second intermediate in the aqueous cleavage of the Si-C bond of SiH-CH2 at a corner of the cage Si4(CH2)6, whose other corners bear H (a cluster model of SiC) by acid hydrolysis with H3O⁺, 3 further explicit waters, etchant at 1 mol/L, dissociative path; at this point: with the bond broken and nothing in its place; B3LYP-D4/C-PCM; internuclear distance of the scissile Si–C bond to the leaving group 2.612 angstrom
bare Au(111) substrate, ordered monolayer of the alcohol C8H18O (R-OH → RO* + ½ H2, R = octyl), 3.92 molecules per square nanometre, with 2 in the computational cell; rev-vdW-DF2 (remark: without the herringbone reconstruction); tail gauche bond count 0 per cell; avg. no. of bonds to substrate 2 per molecule; mean bond length between adsorbate O and surface Au 2.28 angstrom
AlSb in F-43m, fully relaxed (111)[-1-12] shear deformation; RPBE (remark: the same calculation in r2SCAN missed its lab check); ideal shear strength (first maximum of the true stress) 6.47 GPa
beryllium- and titanium-codoped wurtzite GaN, with 8.33% and 8.33% of cation sites occupied, respectively, no applied stress, one quasirandom Ga40Be4Ti4N48 supercell, single-domain homogeneous reversal by way of the h-BN-type structure; GGA-PBEsol (remark: not checked against measurements); ferroelectric switching barrier 353.3 meV per formula unit; energy of the switched state referenced to the as-built state, dopants staying on the same sites -1.9 meV per formula unit; half the switched polarization along c 134.1 μC/cm²
amorphous Si2N2O with 1.7 NH2, 3.4 OH and 3.4 NH per nm², Br atom (bonded to Hf; one of 4 alike) of intact adsorbed HfBr4, coverage 0.85 per nm²; HSE06 ΔSCF on r2SCAN+rVV10 geometries (remark: not checked against measurements; one small patch, and a learned potential made the glass; the surface is metastable, as it has a lower form); ΔBE(Br 3d5/2) vs. Br bonded to Hf in HfBr4(g) -2.31 eV
amorphous ternary oxide containing indium and zinc in a mole ratio of 1 to 3, Zn atom (neighbours O at 1.84, 1.84 and 1.89 Å; nearest metal Zn at 2.90 Å; 2.14 Å from the defect) at an O vacancy (charge +2; the missing O was bonded to 2 In and 2 Zn; nearest metals Zn at 2.1 Å, Zn at 2.5 Å, In at 2.5 Å, Zn at 2.9 Å and In at 2.9 Å); LAK on r2SCAN geometries (remark: such values missed their lab check; a learned potential made the glass; includes a lasting rearrangement of the glass); QCC C_Q for Zn-67 62.5 MHz; quadrupolar asymmetry parameter η_Q 0.15
amorphous Ga-Zn oxide (Ga:Zn = 1:5), O atom (bonded to 4 Zn; 3.33 Å from the defect) at interstitial H (charge -1; as a hydroxyl; nearest metals Zn at 2.5 Å, Zn at 2.6 Å, Zn at 2.7 Å, Zn at 2.8 Å and Zn at 2.9 Å); r²SCAN (remark: such values missed their lab check; a learned potential made the glass; metals trap two of the electrons, and in HSE06 such forms are almost never as stable as charge +1; includes a lasting rearrangement of the glass); electric quadrupole coupling constant C_Q of the O-17 nucleus 1.30 MHz; quadrupolar asymmetry parameter η_Q 0.60
reactant complex (RC) of the protolysis NbF5(g) + PH3(g) → Nb(PH2)F4(g) + HF(g), S = 0; ωB97X-D3(BJ); entropy relative to the separated reactants at 298 K and 1 bar -139.2 J/(mol K); sum of Hirshfeld atomic charges Σq over the fragment from reactant 1 -0.27 e
bare Cu2O (111) substrate, surface O atom (bonded to 3 Cu, and to Si of the adsorbate; 0.1 Å above the adsorbate-free surface's top heavy atom) beside reacted SiH2I2 (split into H2ISi (on Cu and O) and I (on Cu)), coverage 0.81 × 10¹⁴ cm⁻²; r2SCAN+rVV10 (remark: another termination may be more stable; the surface is metastable, as it has a lower form; includes a rearrangement of the slab; other products may be lower); minimum O–Cu bond length 1.90 angstrom; distance from O to its farthest bonded Cu neighbor 2.03 angstrom; surface–adsorbate O–Si bond length 1.64 angstrom
monoclinic HfO2 in P21/c, Lu_Hf–Ti_Hf, charge 0, spin 1/2, about C1 symmetry, nucleus: Hf with 7 O at 2.04 to 2.27 Å, 2.27 Å from the atom with the most spin; HSE (remark: hardly checked against measurements for such a metal; the isotropic part lacks core polarization); ¹⁷⁷Hf principal hyperfine coupling constant (smallest in magnitude) -11.9 MHz; intermediate-magnitude principal value of the ¹⁷⁷Hf hyperfine tensor -12.6 MHz; ¹⁷⁷Hf A-tensor eigenvalue of largest magnitude -14.1 MHz
tetragonal BaTiO3, Li_Ti; HSE (remark: the perfect host is probably unstable at 0 K; the carriers may be the host's own; a charge may not be stable; the host's gap is unsure); (+/0) level relative to the valence band maximum 0.43 eV; donor ionization energy (+/0) 2.92 eV
amorphous ternary oxide containing indium and gallium in a mole ratio of 2 to 1, O atom (bonded to 2 In and 2 Ga; to 1 In and 2 Ga without the defect; 2.59 Å from the defect) at an O vacancy holding one H (charge -1; as H on metal; the missing O was bonded to 2 In and 1 Ga; nearest metals Ga at 1.5 Å, In at 2.0 Å, In at 2.6 Å, In at 3.2 Å and Ga at 3.2 Å); r²SCAN (remark: not checked against measurements; a learned potential made the glass; it may ionize in a larger cell; metals trap two of the electrons, and in HSE06 such forms are almost never as stable as charge +1; without the cell's charged background, about 0.2 eV higher per unit of positive charge; with the core hole its sign may differ); O 1s binding energy shift without final-state effects, relative to the O average in the defect-free film -0.37 eV; ΔE_B(O 1s, initial state) with respect to the same site in the defect-free cell -0.02 eV
reaction Al(N(CH3)2)2* → Al(N(CH3)2)* + N(CH3)2* on Al-terminated D023-ZrAl3(110); harmonic transition-state theory on r2SCAN+rVV10//rev-vdW-DF2 (remark: the same calculation in rev-vdW-DF2 missed its lab check on barriers); log10 of the forward rate constant in s⁻¹ at 200 °C 3.3; log10 of the forward rate constant in s⁻¹ at 300 °C 5.1; log10 of the forward rate constant in s⁻¹ at 400 °C 6.4; common logarithm of the rate constant of the back reaction in s⁻¹ per site, at 300 °C and unit coverages 5.2
amorphous oxide with a metal composition of In:Ga:Zn = 1:4:1, Ga atom (bonded to 4 O; 3.98 Å from the defect) at interstitial H (charge +1; as a hydroxyl; nearest metals Zn at 2.5 Å, Ga at 2.5 Å, Ga at 2.6 Å, Zn at 2.6 Å and Ga at 2.7 Å); HSE06 on r2SCAN geometries (remark: such values missed their lab check; a learned potential made the glass); ⁷¹Ga quadrupolar coupling constant C_Q 12.8 MHz
reaction Rh(CH2CHCHCH)(Cp)* → Rh(Cp)* + CH2CHCHCH* on Rh(100); rev-vdW-DF2 (remark: this method puts whole depositions too far uphill; an adsorbate's ring lies on the surface, and has nearly left its metal); reaction energy for separately adsorbed reactants and products -0.08 eV
Zr in P63/mmc, (0001) surface, 15.5 Å thick slab, relaxed (1×1) surface, cleaved between atomic layers 2.58 Å apart, Zr atom 2.45 Å below the topmost atom; r²SCAN (remark: r2SCAN probably overstates the clean faces' magnetism); outward displacement from the ideal bulk position 0.06 angstrom; lateral atomic relaxation from the bulk-truncated position 0.00 angstrom; nearest-neighbour Zr-Zr distance 3.081 angstrom; on-site magnetic moment m 0.06 μB
short-circuited Mo(110)/HfO2(001)/Mo(110) capacitor with a polar Pca2_1 film, film thickness 10 cation planes, BCC Mo electrodes strained to the film, sharp interfaces, single domain, cubic fluorite reference for P; TASK on r2SCAN+rVV10 geometries (remark: not checked against measurements); out-of-plane electric field E_z inside the film (negative if antiparallel to P) 2.1 MV/cm
corundum (Al2O3), C_O–V_O, total spin moment of 1 μB in the +1 charge state and 0 μB in the 0 charge state, with a metastable structure in the +1 charge state; HSE (remark: such energies were too low in their lab check); vertical transition energy for radiative electron capture, initial charge state +1 2.89 eV; vertical photoionization energy for electron emission from charge state 0 5.42 eV; E_em for hole capture at q = 0 (vertical, if radiative) 2.70 eV; E_opt (vertical), hole photoionization to the valence band from charge +1 5.22 eV
Si dangling bond (backed by three O) with As in place of the Si near the interface of SiO2 on Si0.5Ge0.5(001) strained to Si, 3.2 Å into the a-SiO2 from interface 2; HISS (remark: one site in one model; shallow levels aren't counted); stable charge from the valence band maximum to the conduction band minimum of Si0.5Ge0.5 0.00 e
amorphous In-Zn oxide (In:Zn = 5:1), Zn atom (bonded to 4 O at 1.97 to 2.11 Å), defect-free, quenched sample 5; r2SCAN with semicore states (remark: such values missed their lab check; a learned potential made the glass); QCC C_Q for Zn-67 24.7 MHz
glassy Ga2O3, O atom (bonded to 3 Ga; 3.45 Å from the defect) at an O vacancy (charge 0; the missing O was bonded to 3 Ga; nearest metals Ga at 1.7 Å, Ga at 1.7 Å, Ga at 2.1 Å, Ga at 3.1 Å and Ga at 3.2 Å); r²SCAN (remark: not checked against measurements; a learned potential made the glass; with the core hole its sign may differ); O 1s binding energy shift without final-state effects, relative to the O average in the defect-free film -0.28 eV; ΔE_B(O 1s, initial state) with respect to the same site in the defect-free cell -0.36 eV
amorphous oxide with a metal composition of In:Ga:Zn = 2:3:1, In atom (neighbours O at 2.16, 2.20, 2.21, 2.22 and 2.49 Å; H at 1.81 Å; nearest metal Ga at 3.02 Å; 1.81 Å from the defect) at an O vacancy with one H 2.1 Å away (charge -1; as H on metal; the missing O was bonded to 1 In and 2 Ga; the metals nearest to the vacant site are Ga at 1.6 Å, Ga at 1.6 Å, In at 2.3 Å, Ga at 3.5 Å and Ga at 3.8 Å); LAK ΔSCF on r2SCAN geometries (remark: not checked against measurements; a learned potential made the glass; metals trap two of the electrons, and in HSE06 such forms are almost never as stable as charge +1; without the cell's charged background, about 0.2 eV higher per unit of positive charge); In 3d core-level shift (CLS) from the mean In binding energy in the pristine film 0.15 eV
reaction Ta(NH3)Cp(CO)2* → TaCp(CO)2* + NH3* on N-terminated ε-TaN(10-11); harmonic transition-state theory on optB88-vdW//rev-vdW-DF2 (remark: the same calculation in rev-vdW-DF2 missed its lab check on barriers; a bond is so stretched that an adsorbate may be little more than its pieces; a pose with a barely broken bond is lower; further bonds break past the saddle); log10 of the forward rate constant in s⁻¹ at 200 °C 8.2; log10 of the forward rate constant in s⁻¹ at 300 °C 9.2; log10 of the forward rate constant in s⁻¹ at 400 °C 9.8
3C-SiC in F-43m, P migration by the vacancy mechanism, path: the lowest for long-range travel, on Si's site, paired with a vacancy of Si, charge 0; r²SCAN (remark: a rival form or path lies close; not checked against measurements); ΔP_min, lowest principal value of the transition-state elastic dipole tensor less the orientational average of the ground-state one (P > 0 for expansion) 1.4 eV; middle principal value of the elastic dipole difference between the transition state and the orientational average of the ground state, positive for expansion 14.0 eV; largest eigenvalue of ΔP_ij = P_ij(saddle) − ⟨P_ij(ground state)⟩ averaged over orientations (positive for lattice expansion) 24.0 eV
zinc-blende GaP in F-43m, N on P's site next to Zn on Ga's site, in its lowest form at each charge; r²SCAN (remark: not checked against measurements); lowest eigenvalue of the elastic dipole tensor in charge state -1, with the Fermi level at the VBM (positive for lattice expansion) -12.7 eV; middle of the three eigenvalues of the elastic dipole P, charge state q = -1, Fermi level pinned at the VBM, P > 0 for expansion -12.7 eV; maximum eigenvalue of the elastic dipole tensor P_ij for q = -1 and E_F = E_VBM (positive = expansive) -11.5 eV
Ge(110) whose top-layer Ge atoms each carry one H, etch step (*Ge)(*GeH)GeBr2 + Br(g) → (*GeH)GeBr3 + *Ge• (Br• breaking the Ge-Ge back bond; once the site has reacted with 1 HBr), 1.36 nm² slab cell; r2SCAN+rVV10; new Ge–Br bond length in the product 2.32 angstrom
amorphous In-Ga-Zn oxide (In:Ga:Zn = 2:1:3), O atom (bonded to 1 In and 4 Zn at 1.97 to 2.31 Å), defect-free, quenched sample 3; r2SCAN with semicore states (remark: such values missed their lab check; a learned potential made the glass); electric quadrupole coupling constant C_Q of the O-17 nucleus -1.73 MHz
H loss from cyclic CCHCHCHCH* to cyclic CCCHCHCH* and adsorbed H on Al-terminated Ni2Al3(10-11); optB88-vdW//rev-vdW-DF2 (remark: not checked against measurements); reaction energy for separately adsorbed reactants and products -0.41 eV
wurtzite GaN in P63mc, B_Ga–Mn_Ga, charge 0, spin 2, about C1 symmetry, nucleus: Ga with 4 N at 1.93 to 1.99 Å, 3.12 Å from the atom with the most spin; r2SCAN on HSE06 geometries; nuclear quadrupole coupling constant (NQCC) of gallium-69 -7.22 MHz; Voronoi spin population of the atom 0.011 electrons
amorphous ternary oxide containing indium and zinc in a mole ratio of 1 to 2, Zn atom (bonded to 4 O at 1.92 to 2.04 Å) (the higher in coupling of 2 such), defect-free quenched configuration #7; r2SCAN with semicore states (remark: such values missed their lab check; a learned potential made the glass); QCC C_Q for Zn-67 15.3 MHz
InP in F-43m, cleavage on the (100) plane; r²SCAN (remark: this method missed its lab check; the clean faces are a reconstruction, which may need heat to form; may depend on the slab's thickness; leaves out plastic flow and lattice trapping); ideally brittle (Griffith) mode I toughness, minimised over crack front orientation 0.413 MPa m^0.5; maximum Griffith mode-I fracture toughness over crack-front directions 0.424 MPa m^0.5
MoP in P-6m2, dissolved Bi, element-rich limits at μ_i = μ_i(pure element) or where a vacancy formation energy reaches zero, other compounds neglected; r²SCAN (remark: this method missed its lab check; this route is in doubt); equilibrium activation energy Q for diffusion via Mo vacancies in the Mo-rich limit, measured from its lowest-energy site 8.64 eV; Q (V_Mo mechanism, equilibrium, P-rich, from the most stable site) 4.40 eV